Compound, Symmetry, Functional, Remark, ΔE_mix vs. C2/m TlFeS2 and C2/m NaFeS2 [meV atom⁻¹]
NaTlFe2S4, Cm, DFT (r2SCAN), not the ground state; doubtful: the cell and its end members may not have kept one structure, 26.73